First-principles data

GeSiO4 (P2/c), (001) surface, 4.7 Å film | vdW-DF-C09 (remark: doubtful: it includes the strain energy of another functional's geometry) | surface energy 1.28 J/m2
(110) cubic Li2AgCd surface (F-43m), 6.9 Å thin film | PBE (remark: doubtful: it includes the strain energy of another functional's geometry) | surface energy 0.77 J/m2
(100) orthorhombic IrSi surface, 5.5 Å thin film | PBEsol | surface energy 2.83 J/m2
(001) rock-salt HfN surface, 20.4 Å thin film | SevenNet-0 (machine-learned potential) | surface energy 1.02 J/m2
B2 RhAl (Pm-3m), (110) surface, 12.7 Å film | WC (remark: doubtful: it includes the strain energy of another functional's geometry) | surface energy 2.03 J/m2
CuPt-ordered InGaSb2 (R3m), (11-20) surface, 8.9 Å film | LDA | surface energy 0.54 J/m2
(100) orthorhombic ordered FeSe0.5Te0.5 surface (Pmmn), 5.8 Å thin film | LDA (remark: doubtful: it includes the strain energy of another functional's geometry) | surface energy 0.95 J/m2
LiAg2Cd (Fm-3m), (110) surface, 4.6 Å film | PBEsol | surface energy 0.82 J/m2
(0001) hexagonal Gd2O3 surface (P-3m1), 11.7 Å thin film | PBE (remark: doubtful: it includes the strain energy of another functional's geometry) | surface energy 0.63 J/m2
(10-10) cinnabar-type HgSe surface (P3121), 13.5 Å thin film | LDA (remark: doubtful: it includes the strain energy of another functional's geometry) | surface energy 0.45 J/m2
Hf4PdCd (C2/m), (100) surface, 5.9 Å film | PBE | surface energy 2.65 J/m2
(001) orthorhombic Mg2ZnO3 surface (Immm), 9.1 Å thin film | PBE | surface energy 1.98 J/m2